Relaxed structures from a DFT study of Ni on Si's site at the Si core of the Frank partial of vacancy type in SiC (P63mc)

They can include metastable forms and reference structures, such as a clean host or a free molecule. Learned potentials proposed many of the starting structures, and made any amorphous part.

The defect in the perfect supercell (C384NiSi383, charge -2, net moment 2 μB), relaxed in r2SCAN:
768
Lattice="15.992 -20.1532 0 15.992 20.1532 0 0 0 12.3107" pbc="T T T"
Si 17.766 -17.634 0.004
C 17.77 -15.731 -0.001
Si 15.991 -15.117 -0.001
C 10.661 -13.227 0
C 15.992 -13.223 0
C 21.324 -13.223 -0.001
Si 14.215 -12.596 0
Si 19.546 -12.596 0
C 8.884 -10.702 0
C 14.215 -10.699 0
C 19.546 -10.699 0
Si 10.66 -10.077 0
Si 15.992 -10.078 0
Si 21.324 -10.078 0
C 10.662 -8.189 0
C 15.992 -8.188 0
C 21.323 -8.188 0
Si 7.104 -7.557 0
Si 12.437 -7.558 0
Si 17.769 -7.558 0
Si 23.102 -7.558 0
C 7.111 -5.665 -0.001
C 12.439 -5.663 0
C 17.769 -5.663 0
C 23.099 -5.663 0.001
Si 5.325 -5.037 0.006
Si 10.66 -5.04 0
Si 15.992 -5.04 0
Si 21.325 -5.04 0
Si 26.661 -5.038 0
C 10.664 -3.151 0
C 15.992 -3.151 0
C 21.322 -3.151 0.001
C 26.652 -3.151 0.001
Si 3.54 -2.531 0.026
Si 8.882 -2.522 0
Si 14.215 -2.52 0
Si 19.547 -2.52 0
Si 24.882 -2.521 0.001
C 3.553 -0.624 0.004
C 8.885 -0.625 0
C 14.216 -0.626 0
C 19.546 -0.626 0
C 24.877 -0.625 0
C 30.21 -0.624 -0.001
Si 0.014 0.006 0.022
Si 5.318 -0.007 0.003
Si 10.658 -0.003 0
Si 15.992 -0.002 0
Si 21.325 -0.002 0
Si 26.661 -0.005 0.001
C 5.333 1.89 0
C 10.662 1.886 0
C 15.992 1.886 0
C 21.323 1.886 0
C 26.654 1.888 0
Si 7.104 2.516 0
Si 12.437 2.517 0
Si 17.769 2.518 0
Si 23.102 2.517 0.001
Si 28.437 2.515 0.001
C 7.109 4.414 0
C 12.438 4.411 0
C 17.769 4.411 0
C 23.1 4.412 0
C 28.43 4.416 0
Si 5.331 5.039 0
Si 10.661 5.036 0
Si 15.992 5.037 0
Si 21.324 5.036 0
Si 26.656 5.035 0
C 10.661 6.924 0
C 15.992 6.922 0
C 21.323 6.923 0
Si 8.885 7.557 0
Si 14.215 7.557 0
Si 19.546 7.557 0
Si 24.877 7.556 0
C 14.215 9.447 0
C 19.546 9.447 0
C 8.885 9.451 0
Si 10.663 10.076 0
Si 15.993 10.079 0.001
Si 21.322 10.075 -0.001
C 10.662 11.963 0
C 15.992 11.958 -0.001
Si 12.443 12.598 0.001
Si 17.768 12.604 0.002
C 12.439 14.488 0
C 17.769 14.483 0
Si 15.994 15.14 0.003
Si 15.11 -17.634 1.539
C 15.102 -15.731 1.539
Si 13.329 -15.117 1.539
Si 18.658 -15.117 1.539
C 13.326 -13.224 1.539
C 18.659 -13.223 1.539
Si 11.55 -12.596 1.539
Si 16.881 -12.596 1.539
C 11.549 -10.7 1.539
C 16.881 -10.699 1.539
C 22.212 -10.7 1.539
Si 7.994 -10.077 1.539
Si 13.326 -10.077 1.539
Si 18.658 -10.078 1.539
C 7.996 -8.191 1.539
C 13.327 -8.188 1.539
C 18.658 -8.188 1.539
C 23.988 -8.189 1.539
Si 9.77 -7.557 1.539
Si 15.103 -7.558 1.539
Si 20.435 -7.558 1.539
Si 25.768 -7.557 1.539
C 9.775 -5.664 1.539
C 15.104 -5.663 1.539
C 20.434 -5.663 1.539
C 25.765 -5.664 1.539
Si 7.993 -5.039 1.539
Si 13.326 -5.04 1.539
Si 18.659 -5.04 1.539
Si 23.993 -5.039 1.539
C 2.76 -3.198 1.539
C 8 -3.151 1.539
C 13.328 -3.151 1.539
C 18.657 -3.151 1.539
C 23.987 -3.151 1.539
C 29.319 -3.151 1.539
Si 6.212 -2.524 1.539
Si 11.548 -2.521 1.539
Si 16.881 -2.52 1.539
Si 22.214 -2.521 1.539
Si 27.557 -2.522 1.539
C 6.22 -0.626 1.539
C 11.55 -0.626 1.539
C 16.881 -0.626 1.539
C 22.211 -0.626 1.539
C 27.543 -0.625 1.539
C 0.888 -0.463 1.539
Si 2.639 0.006 1.539
Si 7.989 -0.004 1.539
Si 13.325 -0.002 1.539
Si 18.658 -0.002 1.539
Si 23.992 -0.003 1.539
Si 29.334 -0.011 1.539
C 2.684 1.915 1.539
C 7.997 1.887 1.539
C 13.327 1.886 1.539
C 18.658 1.886 1.539
C 23.989 1.887 1.539
C 29.32 1.889 1.539
Si 4.443 2.526 1.539
Si 9.77 2.516 1.539
Si 15.103 2.518 1.539
Si 20.436 2.517 1.539
Si 25.77 2.516 1.539
C 4.45 4.425 1.539
C 9.774 4.412 1.539
C 15.104 4.411 1.539
C 20.434 4.411 1.539
C 25.765 4.413 1.539
Si 7.995 5.036 1.539
Si 13.326 5.036 1.539
Si 18.658 5.037 1.539
Si 23.99 5.036 1.539
C 7.996 6.926 1.539
C 13.327 6.923 1.539
C 18.658 6.922 1.539
C 23.988 6.924 1.539
Si 6.219 7.557 1.539
Si 11.55 7.557 1.539
Si 16.881 7.557 1.539
Si 22.211 7.556 1.539
C 11.55 9.449 1.539
C 16.881 9.446 1.539
C 22.212 9.448 1.539
Si 7.997 10.076 1.539
Si 13.328 10.078 1.539
Si 18.657 10.079 1.539
C 13.327 11.959 1.539
C 18.659 11.958 1.539
Si 15.107 12.604 1.539
Si 20.437 12.595 1.539
C 15.103 14.482 1.539
C 20.445 14.467 1.539
Si 13.34 15.12 1.539
Si 18.653 15.14 1.539
Ni 16.882 17.683 1.539
C 15.983 -18.237 3.094
Si 17.766 -17.634 3.074
C 17.77 -15.731 3.079
Si 15.991 -15.117 3.079
C 10.661 -13.227 3.078
C 15.992 -13.223 3.079
C 21.324 -13.223 3.079
Si 14.215 -12.596 3.078
Si 19.546 -12.596 3.078
C 8.884 -10.702 3.078
C 14.215 -10.699 3.078
C 19.546 -10.699 3.078
Si 10.66 -10.077 3.078
Si 15.992 -10.078 3.078
Si 21.324 -10.078 3.078
C 10.662 -8.189 3.078
C 15.992 -8.188 3.078
C 21.323 -8.188 3.078
Si 7.104 -7.557 3.078
Si 12.437 -7.558 3.078
Si 17.769 -7.558 3.078
Si 23.102 -7.558 3.078
C 7.111 -5.665 3.079
C 12.439 -5.663 3.078
C 17.769 -5.663 3.078
C 23.099 -5.663 3.078
Si 5.325 -5.037 3.072
Si 10.66 -5.04 3.078
Si 15.992 -5.04 3.078
Si 21.325 -5.04 3.078
Si 26.661 -5.038 3.078
C 5.347 -3.151 3.087
C 10.664 -3.151 3.078
C 15.992 -3.151 3.078
C 21.322 -3.151 3.078
C 26.652 -3.151 3.078
Si 3.54 -2.531 3.053
Si 8.882 -2.522 3.078
Si 14.215 -2.52 3.078
Si 19.547 -2.52 3.078
Si 24.882 -2.521 3.078
C 3.553 -0.624 3.075
C 8.885 -0.625 3.078
C 14.216 -0.626 3.078
C 19.546 -0.626 3.078
C 24.877 -0.625 3.078
C 30.21 -0.624 3.079
Si 0.014 0.006 3.056
Si 5.318 -0.007 3.076
Si 10.658 -0.003 3.078
Si 15.992 -0.002 3.078
Si 21.325 -0.002 3.078
Si 26.661 -0.005 3.077
C 5.333 1.89 3.078
C 10.662 1.886 3.078
C 15.992 1.886 3.078
C 21.323 1.886 3.078
C 26.654 1.888 3.078
Si 7.104 2.516 3.078
Si 12.437 2.517 3.078
Si 17.769 2.518 3.078
Si 23.102 2.517 3.078
Si 28.437 2.515 3.077
C 7.109 4.414 3.079
C 12.438 4.411 3.078
C 17.769 4.411 3.078
C 23.1 4.412 3.078
C 28.43 4.416 3.079
Si 5.331 5.039 3.078
Si 10.661 5.036 3.078
Si 15.992 5.037 3.078
Si 21.324 5.036 3.078
Si 26.656 5.035 3.078
C 10.661 6.924 3.078
C 15.992 6.922 3.078
C 21.323 6.923 3.078
Si 8.885 7.557 3.078
Si 14.215 7.557 3.078
Si 19.546 7.557 3.078
Si 24.877 7.556 3.078
C 14.215 9.447 3.078
C 19.546 9.447 3.078
C 8.885 9.451 3.078
Si 10.663 10.076 3.078
Si 15.993 10.079 3.077
Si 21.322 10.075 3.079
C 10.662 11.963 3.078
C 15.992 11.958 3.079
C 21.325 11.956 3.081
Si 12.443 12.598 3.078
Si 17.768 12.604 3.076
C 12.439 14.488 3.078
C 17.769 14.483 3.078
Si 15.994 15.14 3.075
Si 14.245 17.622 3.08
C 15.946 16.956 3.155
Si 15.104 -17.627 4.619
C 15.1 -15.727 4.622
Si 13.327 -15.115 4.618
Si 18.656 -15.117 4.616
C 13.325 -13.223 4.617
C 18.658 -13.224 4.617
Si 11.55 -12.596 4.617
Si 16.881 -12.596 4.617
C 11.549 -10.7 4.617
C 16.881 -10.699 4.617
C 22.212 -10.7 4.617
Si 7.995 -10.077 4.617
Si 13.326 -10.078 4.617
Si 18.658 -10.078 4.617
C 7.997 -8.19 4.617
C 13.327 -8.188 4.617
C 18.658 -8.188 4.617
C 23.988 -8.189 4.617
Si 9.771 -7.557 4.617
Si 15.103 -7.558 4.617
Si 20.435 -7.558 4.617
Si 25.768 -7.557 4.617
C 9.775 -5.664 4.618
C 15.104 -5.663 4.617
C 20.434 -5.663 4.617
C 25.764 -5.664 4.617
Si 7.994 -5.038 4.616
Si 13.326 -5.04 4.617
Si 18.658 -5.04 4.617
Si 23.992 -5.039 4.617
C 2.665 -3.15 4.615
C 8.003 -3.151 4.62
C 13.328 -3.151 4.617
C 18.657 -3.151 4.617
C 23.986 -3.151 4.616
C 29.303 -3.151 4.623
Si 6.218 -2.522 4.616
Si 11.549 -2.521 4.617
Si 16.881 -2.52 4.617
Si 22.213 -2.521 4.617
Si 27.545 -2.523 4.619
C 0.886 -0.624 4.614
C 6.221 -0.624 4.617
C 11.551 -0.626 4.617
C 16.881 -0.626 4.617
C 22.211 -0.626 4.617
C 27.541 -0.625 4.618
Si 2.658 -0.011 4.606
Si 7.991 -0.004 4.617
Si 13.325 -0.002 4.617
Si 18.658 -0.002 4.617
Si 23.992 -0.003 4.616
Si 29.329 -0.007 4.61
C 2.664 1.889 4.616
C 7.997 1.887 4.617
C 13.327 1.886 4.617
C 18.658 1.886 4.617
C 23.988 1.887 4.617
C 29.317 1.89 4.619
Si 4.438 2.515 4.614
Si 9.771 2.517 4.617
Si 15.103 2.518 4.617
Si 20.436 2.517 4.617
Si 25.769 2.516 4.616
C 4.443 4.415 4.616
C 9.774 4.412 4.617
C 15.104 4.411 4.617
C 20.434 4.411 4.617
C 25.765 4.413 4.617
Si 7.995 5.036 4.617
Si 13.326 5.036 4.617
Si 18.658 5.037 4.617
Si 23.99 5.036 4.617
C 7.997 6.926 4.617
C 13.327 6.923 4.617
C 18.658 6.922 4.617
C 23.988 6.924 4.617
Si 6.219 7.557 4.617
Si 11.55 7.556 4.617
Si 16.881 7.557 4.617
Si 22.212 7.556 4.617
C 11.549 9.448 4.617
C 16.881 9.447 4.617
C 22.212 9.448 4.618
Si 7.997 10.076 4.617
Si 13.327 10.075 4.616
Si 18.657 10.078 4.616
C 13.324 11.956 4.617
C 18.658 11.96 4.617
Si 15.103 12.595 4.62
Si 20.431 12.598 4.615
C 15.098 14.467 4.624
C 20.435 14.488 4.616
Si 13.336 15.116 4.617
Si 18.65 15.121 4.607
Si 16.863 17.622 4.591
Si 3.545 -2.522 6.147
Si 0.005 -0.008 6.148
C 15.99 -18.262 6.157
Si 17.767 -17.639 6.153
C 17.768 -15.737 6.156
Si 15.991 -15.115 6.157
C 10.661 -13.227 6.156
C 15.993 -13.222 6.157
C 21.323 -13.226 6.156
Si 14.216 -12.596 6.156
Si 19.546 -12.597 6.156
C 8.885 -10.702 6.156
C 14.215 -10.699 6.156
C 19.546 -10.7 6.156
Si 10.661 -10.077 6.156
Si 15.992 -10.077 6.156
Si 21.323 -10.078 6.156
C 10.662 -8.189 6.156
C 15.992 -8.188 6.156
C 21.323 -8.188 6.156
Si 7.105 -7.556 6.155
Si 12.437 -7.558 6.156
Si 17.769 -7.558 6.156
Si 23.101 -7.558 6.155
C 7.108 -5.663 6.156
C 12.44 -5.663 6.156
C 17.769 -5.663 6.156
C 23.099 -5.663 6.155
Si 5.325 -5.037 6.153
Si 10.66 -5.039 6.156
Si 15.992 -5.04 6.156
Si 21.324 -5.039 6.155
Si 26.657 -5.039 6.156
C 5.332 -3.15 6.156
C 10.665 -3.151 6.157
C 15.993 -3.151 6.155
C 21.321 -3.151 6.155
C 26.645 -3.151 6.158
Si 8.884 -2.521 6.156
Si 14.215 -2.52 6.155
Si 19.547 -2.52 6.155
Si 24.877 -2.521 6.157
C 3.553 -0.624 6.154
C 8.886 -0.625 6.156
C 14.216 -0.626 6.155
C 19.546 -0.626 6.155
C 24.875 -0.625 6.156
C 30.207 -0.625 6.156
Si 5.324 -0.005 6.154
Si 10.659 -0.003 6.156
Si 15.992 -0.002 6.155
Si 21.324 -0.002 6.155
Si 26.658 -0.004 6.155
C 5.33 1.888 6.155
C 10.662 1.887 6.156
C 15.992 1.886 6.156
C 21.323 1.886 6.155
C 26.652 1.888 6.156
Si 7.104 2.516 6.155
Si 12.437 2.517 6.156
Si 17.769 2.518 6.156
Si 23.102 2.517 6.155
Si 28.433 2.515 6.155
C 7.108 4.413 6.156
C 12.439 4.411 6.156
C 17.769 4.411 6.156
C 23.099 4.412 6.155
C 28.429 4.415 6.156
Si 5.329 5.035 6.155
Si 10.661 5.036 6.156
Si 15.992 5.036 6.155
Si 21.324 5.036 6.156
Si 26.655 5.035 6.156
C 10.661 6.924 6.156
C 15.992 6.922 6.155
C 21.323 6.923 6.156
Si 8.885 7.556 6.156
Si 14.215 7.556 6.156
Si 19.546 7.557 6.156
Si 24.877 7.557 6.156
C 14.215 9.447 6.156
C 19.546 9.448 6.156
C 8.884 9.451 6.156
Si 10.663 10.076 6.155
Si 15.994 10.075 6.156
Si 21.322 10.077 6.155
C 10.661 11.962 6.156
C 15.993 11.955 6.158
C 21.323 11.963 6.156
Si 12.441 12.596 6.155
Si 17.768 12.599 6.154
C 12.435 14.487 6.156
C 17.768 14.488 6.155
Si 15.988 15.117 6.15
C 15.993 17.003 6.166
Si 14.219 17.628 6.152
Si 15.107 -17.638 7.695
C 15.103 -15.737 7.695
Si 13.327 -15.118 7.694
Si 18.655 -15.119 7.695
C 13.327 -13.225 7.694
C 18.658 -13.225 7.694
Si 11.55 -12.597 7.694
Si 16.881 -12.595 7.694
C 11.55 -10.701 7.694
C 16.881 -10.698 7.694
C 22.211 -10.701 7.694
Si 7.995 -10.077 7.694
Si 13.326 -10.077 7.694
Si 18.658 -10.077 7.694
C 7.996 -8.19 7.694
C 13.327 -8.188 7.695
C 18.658 -8.187 7.695
C 23.987 -8.19 7.695
Si 9.771 -7.557 7.695
Si 15.103 -7.558 7.695
Si 20.435 -7.558 7.695
Si 25.767 -7.557 7.695
C 9.774 -5.663 7.695
C 15.104 -5.663 7.694
C 20.434 -5.663 7.695
C 25.762 -5.665 7.695
Si 7.992 -5.038 7.694
Si 13.327 -5.04 7.695
Si 18.658 -5.04 7.694
Si 23.99 -5.039 7.695
C 7.998 -3.15 7.695
C 13.329 -3.151 7.695
C 18.657 -3.151 7.694
C 23.983 -3.151 7.694
C 29.315 -3.152 7.694
C 2.667 -3.15 7.695
Si 6.213 -2.521 7.695
Si 11.55 -2.52 7.695
Si 16.881 -2.52 7.694
Si 22.211 -2.521 7.694
Si 27.545 -2.523 7.694
C 0.887 -0.623 7.695
C 6.219 -0.625 7.695
C 11.551 -0.625 7.695
C 16.881 -0.626 7.694
C 22.21 -0.626 7.694
C 27.541 -0.626 7.694
Si 2.662 -0.007 7.695
Si 7.992 -0.004 7.695
Si 13.326 -0.002 7.694
Si 18.658 -0.002 7.694
Si 23.991 -0.003 7.694
Si 29.325 -0.006 7.694
C 2.664 1.889 7.695
C 7.996 1.887 7.695
C 13.328 1.886 7.695
C 18.658 1.886 7.695
C 23.987 1.887 7.695
C 29.318 1.888 7.695
Si 4.439 2.515 7.695
Si 9.77 2.517 7.695
Si 15.103 2.518 7.695
Si 20.436 2.517 7.695
Si 25.767 2.516 7.695
C 4.442 4.414 7.695
C 9.773 4.412 7.695
C 15.104 4.411 7.695
C 20.434 4.411 7.695
C 25.764 4.413 7.694
Si 7.994 5.035 7.695
Si 13.326 5.036 7.695
Si 18.658 5.036 7.695
Si 23.989 5.036 7.695
C 7.996 6.925 7.695
C 13.327 6.923 7.695
C 18.658 6.922 7.694
C 23.988 6.925 7.694
Si 6.219 7.556 7.695
Si 11.55 7.556 7.695
Si 16.881 7.556 7.694
Si 22.211 7.557 7.694
C 11.55 9.449 7.694
C 16.882 9.445 7.694
C 22.211 9.45 7.694
Si 7.997 10.075 7.694
Si 13.329 10.076 7.694
Si 18.657 10.078 7.694
C 13.327 11.96 7.695
C 18.658 11.962 7.695
Si 15.106 12.597 7.695
Si 20.432 12.598 7.695
C 15.103 14.486 7.695
C 20.434 14.489 7.694
Si 13.329 15.114 7.695
Si 18.651 15.117 7.695
Si 16.875 17.629 7.695
C 15.99 -18.262 9.232
Si 17.767 -17.639 9.236
C 17.768 -15.737 9.233
Si 15.991 -15.115 9.232
C 10.661 -13.227 9.233
C 15.993 -13.222 9.232
C 21.323 -13.226 9.233
Si 14.216 -12.596 9.233
Si 19.546 -12.596 9.233
C 8.885 -10.702 9.233
C 14.215 -10.699 9.233
C 19.546 -10.7 9.233
Si 10.661 -10.077 9.233
Si 15.992 -10.077 9.233
Si 21.323 -10.078 9.233
C 10.662 -8.189 9.233
C 15.992 -8.188 9.233
C 21.323 -8.188 9.233
Si 7.105 -7.556 9.234
Si 12.437 -7.558 9.233
Si 17.769 -7.558 9.233
Si 23.101 -7.558 9.233
C 7.108 -5.663 9.233
C 12.44 -5.663 9.233
C 17.769 -5.663 9.233
C 23.099 -5.663 9.234
Si 5.325 -5.037 9.236
Si 10.66 -5.039 9.233
Si 15.992 -5.04 9.233
Si 21.324 -5.039 9.234
Si 26.657 -5.039 9.233
C 5.332 -3.15 9.233
C 10.665 -3.151 9.232
C 15.993 -3.151 9.233
C 21.321 -3.151 9.234
C 26.645 -3.151 9.231
Si 3.545 -2.522 9.242
Si 8.884 -2.521 9.232
Si 14.215 -2.52 9.233
Si 19.547 -2.52 9.234
Si 24.877 -2.521 9.232
C 3.553 -0.624 9.235
C 8.886 -0.625 9.233
C 14.216 -0.626 9.233
C 19.546 -0.626 9.233
C 24.875 -0.625 9.233
C 30.207 -0.625 9.233
Si 0.005 -0.008 9.241
Si 5.324 -0.005 9.235
Si 10.659 -0.003 9.233
Si 15.992 -0.002 9.233
Si 21.324 -0.002 9.233
Si 26.658 -0.004 9.234
C 5.33 1.888 9.234
C 10.662 1.887 9.233
C 15.992 1.886 9.233
C 21.323 1.886 9.233
C 26.652 1.888 9.233
Si 7.104 2.516 9.234
Si 12.437 2.517 9.233
Si 17.769 2.518 9.233
Si 23.102 2.517 9.233
Si 28.433 2.515 9.234
C 7.108 4.413 9.233
C 12.439 4.411 9.233
C 17.769 4.411 9.233
C 23.099 4.412 9.233
C 28.429 4.415 9.232
Si 5.329 5.035 9.234
Si 10.661 5.036 9.233
Si 15.992 5.036 9.233
Si 21.324 5.036 9.233
Si 26.655 5.035 9.233
C 10.661 6.924 9.233
C 15.992 6.922 9.233
C 21.323 6.923 9.233
Si 8.885 7.556 9.233
Si 14.215 7.556 9.233
Si 19.546 7.557 9.233
Si 24.877 7.557 9.233
C 14.215 9.447 9.233
C 19.546 9.448 9.233
C 8.884 9.451 9.233
Si 10.663 10.076 9.233
Si 15.994 10.075 9.233
Si 21.322 10.077 9.233
C 10.661 11.962 9.233
C 15.993 11.955 9.231
C 21.323 11.963 9.233
Si 12.441 12.596 9.234
Si 17.768 12.599 9.235
C 12.435 14.487 9.232
C 17.768 14.488 9.234
Si 15.988 15.117 9.239
C 15.993 17.003 9.223
Si 14.219 17.628 9.237
Si 15.104 -17.627 10.77
C 15.1 -15.727 10.766
Si 13.327 -15.115 10.771
Si 18.656 -15.117 10.773
C 13.325 -13.223 10.772
C 18.658 -13.224 10.771
Si 11.55 -12.596 10.772
Si 16.881 -12.596 10.772
C 11.549 -10.7 10.772
C 16.881 -10.699 10.772
C 22.212 -10.7 10.772
Si 7.995 -10.077 10.772
Si 13.326 -10.078 10.772
Si 18.658 -10.078 10.772
C 7.997 -8.19 10.771
C 13.327 -8.188 10.772
C 18.658 -8.188 10.772
C 23.988 -8.189 10.772
Si 9.771 -7.557 10.772
Si 15.103 -7.558 10.772
Si 20.435 -7.558 10.772
Si 25.768 -7.557 10.772
C 9.775 -5.664 10.771
C 15.104 -5.663 10.772
C 20.434 -5.663 10.772
C 25.764 -5.664 10.773
Si 7.994 -5.038 10.773
Si 13.326 -5.04 10.772
Si 18.658 -5.04 10.772
Si 23.992 -5.039 10.772
C 2.665 -3.15 10.774
C 8.003 -3.151 10.768
C 13.328 -3.151 10.772
C 18.657 -3.151 10.772
C 23.986 -3.151 10.773
C 29.303 -3.151 10.766
Si 6.218 -2.522 10.773
Si 11.549 -2.521 10.772
Si 16.881 -2.52 10.772
Si 22.213 -2.521 10.772
Si 27.545 -2.523 10.77
C 0.886 -0.624 10.775
C 6.221 -0.624 10.772
C 11.551 -0.626 10.772
C 16.881 -0.626 10.772
C 22.211 -0.626 10.772
C 27.541 -0.625 10.771
Si 2.658 -0.011 10.783
Si 7.991 -0.004 10.772
Si 13.325 -0.002 10.772
Si 18.658 -0.002 10.772
Si 23.992 -0.003 10.773
Si 29.329 -0.007 10.779
C 2.664 1.889 10.773
C 7.997 1.887 10.772
C 13.327 1.886 10.772
C 18.658 1.886 10.772
C 23.988 1.887 10.772
C 29.317 1.89 10.77
Si 4.438 2.515 10.775
Si 9.771 2.517 10.772
Si 15.103 2.518 10.772
Si 20.436 2.517 10.772
Si 25.769 2.516 10.773
C 4.443 4.415 10.773
C 9.774 4.412 10.772
C 15.104 4.411 10.772
C 20.434 4.411 10.772
C 25.765 4.413 10.772
Si 7.995 5.036 10.772
Si 13.326 5.036 10.772
Si 18.658 5.037 10.772
Si 23.99 5.036 10.772
C 7.997 6.926 10.772
C 13.327 6.923 10.772
C 18.658 6.922 10.772
C 23.988 6.924 10.772
Si 6.219 7.557 10.771
Si 11.55 7.556 10.772
Si 16.881 7.557 10.772
Si 22.212 7.556 10.772
C 11.549 9.448 10.772
C 16.881 9.447 10.772
C 22.212 9.448 10.771
Si 7.997 10.076 10.772
Si 13.327 10.075 10.773
Si 18.657 10.078 10.773
C 13.324 11.956 10.772
C 18.658 11.96 10.772
Si 15.103 12.595 10.769
Si 20.431 12.598 10.774
C 15.098 14.467 10.765
C 20.435 14.488 10.773
Si 13.336 15.116 10.772
Si 18.65 15.121 10.781
Si 16.863 17.622 10.798
C 15.946 16.955 12.234
C 15.983 -18.237 12.295
C 5.347 -3.151 12.302
C 21.325 11.956 12.308
Si 14.245 17.622 12.309
